Calculated properties

r²SCAN gives hexagonal Al3CuIr2Zr3 (P-62m) a density of states within about 0.2 eV of the Fermi level of 0.329 states/eV per atom.
HSE predicts that trigonal ordered Ga1.5Al0.5AsBi (P3m1) (keeping the Ga3AlAs2Sb2 lattice) has a density of states within about 0.2 eV of the Fermi level of 0.032 states/eV per atom.
HSE predicts that CaLa2Zn (P4/mmm) has a density of states within about 0.2 eV of the Fermi level of 0.662 states/eV per atom, a mean Fermi velocity of 3.173 10⁵ m/s, a shear modulus (Hill average) of 19.77 GPa, a Young's modulus (Hill average) of 47.99 GPa, an elastic constant C11 of 57.43 GPa and an elastic constant C12 of 20.62 GPa.
DFT-LDA predicts that hexagonal Ga2Ni4ZrSc (P-6m2) has a density of states within about 0.2 eV of the Fermi level of 0.700 states/eV per atom.
revTPSS predicts that cubic CrC (Fm-3m) has a density of states within about 0.2 eV of the Fermi level of 0.810 states/eV per atom, a mean Fermi velocity of 2.442 10⁵ m/s, a spin polarisation near the Fermi level of 61.88 % and a largest spin moment on one atom of 1.815 μB.
r2SCAN-L predicts that rocksalt ZrN (Fm-3m) (biaxial ε_∥ = -2.4%, (111) plane) has a density of states within about 0.2 eV of the Fermi level of 0.326 states/eV per atom, a mean Fermi velocity of 9.805 10⁵ m/s and a mean in-plane stress, positive in tension of -11.01 GPa.
rSCAN gives β-MoGe2 (uniaxial strain ε = -2.4% along [100]) a density of states within about 0.2 eV of the Fermi level of 0.195 states/eV per atom, a mean Fermi velocity of 4.086 10⁵ m/s, an energy relative to the unstrained cell of 8.423 meV/atom and a uniaxial stress, positive in tension of -7.337 GPa.
GGA-PBEsol gives trigonal MoTiTaS6 (P3m1) a density of states within about 0.2 eV of the Fermi level of 0.426 states/eV per atom.
GGA-PBEsol gives HfIrGa (F-43m) (on the lattice of HfIrSn) a density of states within about 0.2 eV of the Fermi level of 1.677 states/eV per atom and a mean Fermi velocity of 2.113 10⁵ m/s.
GGA-PBEsol predicts that orthorhombic Ta2ZrNbSi2 (Fmm2) has a density of states within about 0.2 eV of the Fermi level of 0.619 states/eV per atom, a shear modulus (Hill average) of 121.3 GPa, a Young's modulus (Hill average) of 301.4 GPa, a Drude plasma energy (mean over directions) of 3.979 eV, a resistivity times mean free path, ρλ (mean over directions) of 13.18 10⁻¹⁶ Ω m² and a Poisson's ratio (Hill average) of 0.242.
DFT-LDA gives tetrataenite (FeNi) (strained +3.6% in shear between [001] and [100]) a density of states within about 0.2 eV of the Fermi level of 0.751 states/eV per atom, a mean Fermi velocity of 3.872 10⁵ m/s, a spin polarisation near the Fermi level of -4.09 %, a largest spin moment on one atom of 2.305 μB, an energy relative to the unstrained cell of 6.787 meV/atom and a shear stress of 5.833 GPa. In the lab, unstrained Fe0.5Ni0.5 (alloy, Fm-3m) shows an ordered moment of 2.6 μB (for Fe, neutron diffraction and magnetometry).
vdW-DF-cx gives tetragonal ScSbSe (P4/nmm) a density of states within about 0.2 eV of the Fermi level of 0.415 states/eV per atom.
r²SCAN predicts that cubic SnPdSb (F-43m) (keeping the NiSnSb lattice) has a density of states within about 0.2 eV of the Fermi level of 0.518 states/eV per atom and a mean Fermi velocity of 7.803 10⁵ m/s.
LDA (VWN) predicts that cubic Zn3V (Pm-3m) has a density of states within about 0.2 eV of the Fermi level of 0.488 states/eV per atom and a mean Fermi velocity of 3.677 10⁵ m/s.
r²SCAN predicts that rhombohedral RuPdF6 (R-3) (biaxial ε_∥ = +1%, (0001) plane) (remark: doubtful: two programs disagree under PBEsol) has a density of states within about 0.2 eV of the Fermi level of 0.559 states/eV per atom.
r²SCAN gives orthorhombic ZnNiPt2 (Cmmm) a density of states within about 0.2 eV of the Fermi level of 0.888 states/eV per atom, a mean Fermi velocity of 3.662 10⁵ m/s, a Drude plasma energy (mean over directions) of 5.869 eV and a resistivity times mean free path, ρλ (mean over directions) of 6.883 10⁻¹⁶ Ω m².
r2SCAN+SOC predicts that hexagonal Cu2Ba (P6/mmm) has a density of states within about 0.2 eV of the Fermi level of 0.424 states/eV per atom and a mean Fermi velocity of 5.309 10⁵ m/s.
r²SCAN predicts that orthorhombic Mo3Nb2Hf (Cmmm) has a density of states within about 0.2 eV of the Fermi level of 1.010 states/eV per atom.
WC predicts that tetragonal ScLaP2 (P4/mmm) has a density of states within about 0.2 eV of the Fermi level of 0.140 states/eV per atom.
r2SCAN+rVV10 predicts that cubic PdRuSi (F-43m) has a density of states within about 0.2 eV of the Fermi level of 0.643 states/eV per atom and a mean Fermi velocity of 5.509 10⁵ m/s.
DFT-LDA predicts that Ga2Al2PSb3 (R3m) has a density of states within about 0.2 eV of the Fermi level of 0.042 states/eV per atom.
HSE gives tetragonal Nb3Zr4 (I4/mmm) a density of states within about 0.2 eV of the Fermi level of 1.497 states/eV per atom.
r2SCAN-L gives rhombohedral In4C3 (R-3m) a density of states within about 0.2 eV of the Fermi level of 0.036 states/eV per atom.
optB86b-vdW gives orthorhombic MoTi2 (Fmmm) a density of states within about 0.2 eV of the Fermi level of 1.400 states/eV per atom and a mean Fermi velocity of 2.727 10⁵ m/s.